| formula | space group | case | theory | remark | result | lab value |
|---|---|---|---|---|---|---|
| intermetallic Ta2WMo5 | I4/mmm | - | r²SCAN+SOC | - | formation energy -0.14 eV per atom | - |
| C2H8AtN | C2/m | - | r²SCAN+D3(BJ) | - | theoretical smallest direct gap 4.322 eV | - |
| In3Al3P2Sb3As | P1 | - | MACE-MPA-0 (machine-learned potential) | - | bulk modulus 58 GPa | - |
| intermetallic Sc4IrCo | P4/mmm | - | DFT (PBEsol) | without LO-TO splitting | highest zone-center phonon frequency 265 cm⁻¹ | - |
| Rb2UBr6 (rubidium uranium bromide) | Fm-3m | - | DFT (r2SCAN) | - | volume 37.0 Å³ per atom | - |
| ilmenite CdSnO3 | R-3 | under uniaxial strain of +2.4% in the [1-100] direction | evGW@r²SCAN | - | theoretical band gap 2.89 eV | unstrained CdSnO3 (ilmenite, R-3): band gap 3.07 eV |
| intermetallic Co4PtCu4 | I4/mmm | - | MACE-MPA-0 (machine-learned potential) | - | volume 12.1 Å³ per atom | - |
| Pt7Cu | Fm-3m | +2% biaxial strain in the (001) plane | DFT (LDA) | - | density of states within about 0.2 eV of the Fermi level 1.277 states/eV per atom | - |
| Hf3Zr3PtLi | R3 | - | DFT (PBEsol) | - | density of states within about 0.2 eV of the Fermi level 1.349 states/eV per atom; shear modulus (Hill average) 16.41 GPa; Young's modulus (Hill average) 46.93 GPa; elastic constant C11 134.0 GPa; elastic constant C12 94.18 GPa; elastic constant C13 106.4 GPa | - |
| intermetallic BaCaZn2Sn2 | Imm2 | under 2 GPa pressure | DFT (PBEsol) | - | volume 26.1 Å³ per atom | - |
| intermetallic MnNi7 | Im-3m | - | DFT (PBEsol) | - | density of states within about 0.2 eV of the Fermi level 1.533 states/eV per atom; spin polarisation near the Fermi level -46.49 %; largest spin moment on one atom 3.224 μB | - |
| HfZrI4Cl2 | C2 | (001) biaxial strain, ε = +2% | HSE06+D3(BJ) | - | theoretical smallest direct gap 0.750 eV | - |
| W2Ta3C5 (tungsten tantalum carbide) | R-3m | constrained to the W2Zr3C5 lattice | DFT (r2SCAN) | - | density of states within about 0.2 eV of the Fermi level 0.424 states/eV per atom | - |
| intermetallic V2Sn | Cmcm | - | PET-MAD-S 1.6 (machine-learned potential) | - | volume 15.8 Å³ per atom | - |
| SrLaBiZrO6 | R3 | - | hybrid DFT (HSE06) | - | formation energy -2.86 eV per atom | - |
| intermetallic HfAuAg | I4mm | - | MACE-MPA-0 (machine-learned potential) | without LO-TO splitting | highest zone-center phonon frequency 167 cm⁻¹ | - |
| Sc3Y2Ga2N7 (scandium yttrium gallium nitride) | R3m | under 12 GPa pressure | TASK | - | theoretical band gap 1.13 eV | - |
| intermetallic Ba2SrZn3In9 | Fmm2 | - | PET-MAD-S 1.6 (machine-learned potential) | without LO-TO splitting | highest zone-center phonon frequency 193 cm⁻¹ | - |
| Cr4ZnGa | P4/nmm | - | PET-OMat-S (machine-learned potential) | not the ground state | elastic constant C44 67.53 GPa; Poisson's ratio (Hill average) 0.148; longitudinal speed of sound in a polycrystal 4.826 km/s; transverse speed of sound in a polycrystal 3.101 km/s; elastic Debye temperature 433.2 K | - |
| V4TiC5 (vanadium titanium carbide) | R-3m | - | DFT (PBEsol) | - | volume 8.9 Å³ per atom | - |
| V2MoO8 | C2/m | at 6 GPa | DFT (PBEsol) | - | density of states within about 0.4 eV of the Fermi level 0.151 states/eV per atom | - |
| MgZn3SeTe3 | Amm2 | - | hybrid DFT (HSE06) | - | formation energy -0.73 eV per atom | - |
| Na2I3BrF2 | I4mm | - | hybrid DFT (HSE06) | - | theoretical smallest direct gap 1.948 eV | - |
| CaRhFeGe2 | I-4m2 | - | AM05 | - | net magnetic moment 0.11 μB per atom | - |
| LaBiS (lanthanum bismuth sulfide) | P4/nmm | - | DFT (PBEsol) | doubtful | density of states within about 0.4 eV of the Fermi level 0.209 states/eV per atom | - |
| Cs2RbTaOF5 | I4mm | - | DFT (r2SCAN) | doubtful: a missing or small moment may come from starting with too little spin, or none | density of states within about 0.2 eV of the Fermi level 0.547 states/eV per atom | - |
| intermetallic Nb2Ta3Mo4 | P-3m1 | - | AM05 | - | density of states within about 0.2 eV of the Fermi level 0.747 states/eV per atom | - |
| Zn3SeTe2 | Cc | - | vdW-DF3-opt2 | doubtful: it includes the strain energy of another functional's geometry | formation energy -0.48 eV per atom | - |
| intermetallic NdCuPb | P63/mmc | - | SevenNet-0 (machine-learned potential) | not the ground state | shear modulus (Hill average) 17.97 GPa; Young's modulus (Hill average) 49.14 GPa; elastic constant C11 102.6 GPa; elastic constant C12 69.55 GPa; elastic constant C13 46.57 GPa; elastic constant C33 61.99 GPa | - |
| SnSe (tin selenide) | P21/m | under uniaxial strain of -3% in the [100] direction | vdW-DF-C09 | - | hole mass (harmonic mean over directions) 0.092 m_e | unstrained SnSe (orthorhombic, distorted NaCl, Pnma): hole mass 0.15 m_e |
| intermetallic Ag8Zr | I4/mmm | - | EAM (force field) | without LO-TO splitting | highest zone-center phonon frequency 185 cm⁻¹ | - |
| FePd2Se2 (iron palladium selenide) | Ibam | under uniaxial strain of -1.6% in the [010] direction | DFT (PBEsol) | - | net magnetic moment 0.00 μB per atom | - |